First-principles data

r²SCAN+rVV10 run on a free-standing (001) film of 2 cation layers cut from polar orthorhombic (Pca21) HfO2, polar axis c, bare, faces named by its polarization as cut (remark: not checked against measurements; the film left that phase as it relaxed, and what it became depends on the search) finished: mean cation q_Bader (cation layer 1 from the +P face) = 2.58 e, mean cation q_Bader (cation layer 2 from the +P face) = 2.58 e
r²SCAN+rVV10 run on freestanding (-111)-oriented monoclinic ZrO2 (P21/c) thin film with a thickness of 5 cation layers, surface substitution 3 O → 2 N, coverage 1 per 44 Å² on each side (remark: not checked against measurements) finished: average net cation charge from Bader analysis in cation layer 1 from the surface, mean of both surfaces = 2.53 e, average net cation charge from Bader analysis in cation layer 2 from the surface, mean of both surfaces = 2.66 e, average net cation charge from Bader analysis in cation layer 3 from the surface, mean of both surfaces = 2.67 e